Computed values

According to DFT (PBEsol), intermetallic K2NaBi [P63/mmc] has a c44 of 7.28 GPa, a Voigt-Reuss-Hill Poisson ratio ν_VRH of 0.233, a longitudinal acoustic velocity (polycrystalline average) of 2.767 km/s, a transverse wave speed c_T in a polycrystalline solid of 1.633 km/s and a θ_D from the mean sound velocity of 159.1 K.
According to DFT (r2SCAN), intermetallic Fe4Pt3Ag2 [C2/m] has a magnetization M of 1.50 μB/atom.
At the DFT (r2SCAN) level, intermetallic Ti3RuZn2 [P4/mmm] (uniaxially strained by +3% along [001]) shows an a of 3.073 angstrom, a unit cell dimension c of 9.609 angstrom, a density of 6.873 g/cm³, an average distance from each atom to its closest neighbor of 2.686 angstrom, a distance from ruthenium to the closest atom in its first coordination shell of 2.652 angstrom and a longest Ru–neighbour distance in the first coordination sphere of 2.652 angstrom.
At the SevenNet-0 (machine-learned potential) level, La2YIn3Te6 (lanthanum yttrium indium telluride) [C2/m] shows a modulus of rigidity (Hill average) of 11.09 GPa, a Young's modulus (Voigt–Reuss–Hill average) of 29.20 GPa, a Voigt-Reuss-Hill Poisson ratio ν_VRH of 0.317, a longitudinal acoustic velocity (polycrystalline average) of 2.720 km/s, a transverse wave speed c_T in a polycrystalline solid of 1.409 km/s and a θ_D from the mean sound velocity of 141.4 K.
At the hybrid DFT (HSE06) level, MgCdSe2 [P4/mmm] shows a B_0 of 68 GPa.
At the HSE06+D3 level, dimorphite (tetraarsenic trisulfide) [Pnma] (-0.5% equibiaxial strain in (001)) shows a calculated bandgap of 2.96 eV.
At the MS2 level, MoPd [R-3m] shows a density of states within about 0.2 eV of the Fermi energy of 1.023 states/eV per atom and an average Fermi velocity of 5.464 10⁵ m/s.
At the DFT-LDA level, Cu4ZnCdSi2S4Se4 [P1] (uniaxially strained by -0.5% along [010]) shows a calculated bandgap of 0.85 eV.